Calculated properties

Q: What does MS0 give for trigonal SrIr₂O₆ (space group P3̄1m)?
A: The electronic DOS in a window of about ±0.4 eV centered on the Fermi energy is 0.716 states/eV per atom and the maximum atom-resolved spin moment is 0.000 μ_B.

Task: estimate the DFT (PBEsol) result for the (110) surface plane of tetragonal Ru₃CoNiAl₅ (space group P4mm) (6.3 Å slab).
Answer: specific surface energy 2.38 J/m²

Task: estimate the HSEsol result for a neutral Mn vacancy in a sheet of TaMnTe2 (32-atom cell).
Answer: maximum atom-resolved spin moment 3.402 μ_B

Task: estimate the DFT (PBEsol) result for the (110) surface of MnIr2Al3 (space group P4/mmm) (8.3 Å film).
Answer: specific surface energy 2.11 J/m²

Task: estimate the HSEsol result for orthorhombic Pd₂Se₃ (space group Pbcn).
Answer: electronic DOS in a window of about ±0.4 eV centered on the Fermi energy 0.417 states/eV per atom

Task: estimate the DFT (PBEsol) result for Fe at the Ge position (6-fold site) in orthorhombic CaGe₂O₅ (space group Pbam) (site fraction 1/8).
Answer: net magnetic moment of the simulation cell (spin only) 2 μ_B and maximum atom-resolved spin moment 1.603 μ_B

Task: estimate the r2SCAN meta-GGA result for WMo4Ni (space group P-1).
Answer: lattice parameter a 3.173 Å, cell length b 5.059 Å, c-axis length 6.190 Å, theoretical density 11.57 g/cm^3, average nearest-neighbour interatomic distance 2.648 Å and average distance d_avg from Ni to the 14 nearest atoms 2.861 Å

Task: estimate the LAK result for the (001) surface plane of wolframite-type MgWO₄ (9.9 Å slab).
Answer: E_vac − E_CBM 3.84 eV